1. Ti3SSe5 (Cm): r²SCAN+D3(BJ) density of states within about 0.2 eV of the Fermi level 0.200 states/eV per atom